Simulation summary

Q: What does r²SCAN shifted to the HSE06 gap give for Na₂ZnPd₂O₆ (space group C2/m, #12)?
A: The onset of direct absorption at 1 per μm is 3.11 eV, the calculated onset above band gap is 0.09 eV, the onset of direct absorption at 10 per μm is 3.51 eV, the direct absorption at 589 nm is 0.00 per μm and the efficiency of an ideal solar cell 0.5 μm thick by direct absorption is 3.2 %.

Q: What does r²SCAN+U+rVV10 shifted to the HSE06 gap give for CsBiFeCl₆ (space group C2, #5)?
A: The onset of direct absorption at 1 per μm is 3.82 eV, the calculated onset above band gap is 0.11 eV, the onset of direct absorption at 10 per μm is 4.94 eV, the direct absorption at 589 nm is 0.00 per μm and the efficiency of an ideal solar cell 0.5 μm thick by direct absorption is 0.1 %.

Q: What does r²SCAN shifted to the HSE06 gap give for TlBaVO₄ (space group Pnma, #62)?
A: The onset of direct absorption at 1 per μm is 4.93 eV, the calculated onset above band gap is 0.24 eV, the onset of direct absorption at 10 per μm is 5.06 eV, the direct absorption at 589 nm is 0.00 per μm and the efficiency of an ideal solar cell 0.5 μm thick by direct absorption is 0.0 %.

Task: estimate the r²SCAN shifted to the HSE06 gap result for KLiPdF₆ (space group P312, #149).
Answer: onset of direct absorption at 1 per μm 4.66 eV, calculated onset above band gap 0.04 eV, onset of direct absorption at 10 per μm 4.76 eV, direct absorption at 589 nm 0.00 per μm and efficiency of an ideal solar cell 0.5 μm thick by direct absorption 0.0 %

Task: estimate the r²SCAN shifted to the HSE06 gap result for AcRhH₆ (space group R-3m, #166).
Answer: onset of direct absorption at 1 per μm 3.39 eV, calculated onset above band gap 0.21 eV, onset of direct absorption at 10 per μm 3.45 eV, direct absorption at 589 nm 0.00 per μm and efficiency of an ideal solar cell 0.5 μm thick by direct absorption 1.6 %

Task: estimate the r²SCAN shifted to the HSE06 gap result for ordered Sr₂NBr₀.₅Cl₀.₅ (space group P2/m, #10).
Answer: onset of direct absorption at 1 per μm 2.94 eV, calculated onset above band gap 0.04 eV, onset of direct absorption at 10 per μm 3.65 eV, direct absorption at 589 nm 0.00 per μm and efficiency of an ideal solar cell 0.5 μm thick by direct absorption 5.3 %

Q: What does r²SCAN+U shifted to the HSE06 gap give for MgV₂(PO₄)₂ (space group C2/c, #15)?
A: The onset of direct absorption at 1 per μm is 3.58 eV, the calculated onset above band gap is 0.40 eV, the onset of direct absorption at 10 per μm is 5.90 eV, the direct absorption at 589 nm is 0.00 per μm and the efficiency of an ideal solar cell 0.5 μm thick by direct absorption is 0.5 %.

Q: What does r²SCAN shifted to the HSE06 gap give for Hf(O₂)(SO₄) (space group Pnma, #62)?
A: The onset of direct absorption at 1 per μm is 6.28 eV, the calculated onset above band gap is 1.34 eV, the onset of direct absorption at 10 per μm is 7.36 eV, the direct absorption at 589 nm is 0.00 per μm and the efficiency of an ideal solar cell 0.5 μm thick by direct absorption is 0.0 %.

Task: estimate the r²SCAN+rVV10 shifted to the HSE06 gap result for BaGa₂Se₄ (space group Cccm, #66).
Answer: onset of direct absorption at 1 per μm 3.76 eV, calculated onset above band gap 0.94 eV, onset of direct absorption at 10 per μm 3.93 eV, direct absorption at 589 nm 0.00 per μm and efficiency of an ideal solar cell 0.5 μm thick by direct absorption 0.5 %

Task: estimate the r²SCAN shifted to the HSE06 gap result for Rb₃LuSb₂O₆ (space group P-3m1, #164).
Answer: onset of direct absorption at 1 per μm 4.11 eV, calculated onset above band gap 0.38 eV, onset of direct absorption at 10 per μm 4.40 eV, direct absorption at 589 nm 0.00 per μm and efficiency of an ideal solar cell 0.5 μm thick by direct absorption 0.0 %

Task: estimate the r²SCAN+rVV10 shifted to the HSE06 gap result for C₄H₈Cl₂GeO₂ (space group C2/c, #15).
Answer: onset of direct absorption at 1 per μm 5.47 eV, calculated onset above band gap 0.25 eV, onset of direct absorption at 10 per μm 5.63 eV, direct absorption at 589 nm 0.00 per μm and efficiency of an ideal solar cell 0.5 μm thick by direct absorption 0.0 %

Task: estimate the r²SCAN+rVV10 shifted to the HSE06 gap result for Rb3La2CeS6 (space group C2/m).
Answer: onset of direct absorption at 1 per μm 3.18 eV, calculated onset above band gap 0.13 eV, onset of direct absorption at 10 per μm 5.37 eV, direct absorption at 589 nm 0.00 per μm and efficiency of an ideal solar cell 0.5 μm thick by direct absorption 1.9 %

Q: What does r²SCAN shifted to the HSE06 gap give for Ba₃GeO₅ (space group R3m, #160)?
A: The onset of direct absorption at 1 per μm is 4.38 eV, the calculated onset above band gap is 0.28 eV, the onset of direct absorption at 10 per μm is 5.77 eV, the direct absorption at 589 nm is 0.00 per μm and the efficiency of an ideal solar cell 0.5 μm thick by direct absorption is 0.0 %.

Task: estimate the r²SCAN+rVV10 shifted to the HSE06 gap result for C₁₃H₁₈O₂S₅ (space group C2/c, #15).
Answer: onset of direct absorption at 1 per μm 3.07 eV, calculated onset above band gap 0.00 eV, onset of direct absorption at 10 per μm 3.19 eV, direct absorption at 589 nm 0.00 per μm and efficiency of an ideal solar cell 0.5 μm thick by direct absorption 3.8 %

Q: What does r²SCAN+U+rVV10 shifted to the HSE06 gap give for NaMnBr₃ (space group R-3, #148)?
A: The onset of direct absorption at 1 per μm is 5.03 eV, the calculated onset above band gap is 0.29 eV, the onset of direct absorption at 10 per μm is 5.56 eV, the direct absorption at 589 nm is 0.00 per μm and the efficiency of an ideal solar cell 0.5 μm thick by direct absorption is 0.0 %.

Q: What does r²SCAN shifted to the HSE06 gap give for Li₄MgSeO₆ (space group C2, #5)?
A: The onset of direct absorption at 1 per μm is 5.06 eV, the calculated onset above band gap is 0.37 eV, the onset of direct absorption at 10 per μm is 5.43 eV, the direct absorption at 589 nm is 0.00 per μm and the efficiency of an ideal solar cell 0.5 μm thick by direct absorption is 0.0 %.